Simulation summary

1. wurtzite BP (space group P63mc), Be on B's site: HSE06 hybrid DFT (-/0) charge transition level above the VBM 0.08 eV, (-/0) charge transition level below the CBM 1.63 eV